DFT results

Within HSE06, Ti on Hf's site next to Y on Hf's site in monoclinic HfO2 (space group P21/c) (charge 0, spin 1/2, about C1 symmetry, nucleus: O with 3 Hf at 2.05 to 2.13 Å, 2.72 Å from the atom with the most spin) (remark: a lower, rearranged state exists) is found to have a net p spin on the atom (in its PAW sphere) of 0.022 electrons.
Within r²SCAN+rVV10, the reaction Ge-S + HCl → Ge-Cl + H-S of one molecule with one Ge-S bond in GeS<sub>2</sub> with an amorphous structure (initial state with the molecule next to one 2.35 Å bond chosen for a low-lying TS, where the attacked Ge has 2 S neighbors and the leaving S has 2 Ge, at 83° to that bond) (remark: a learned potential made the glass) is found to have a distance from the attacked Ge to the leaving S of 2.35 Å, a distance from the attacked Ge to the molecule's Cl of 2.78 Å, a distance from the molecule's Cl to the transferred H of 1.31 Å and a distance from the leaving S to the transferred H of 3.00 Å.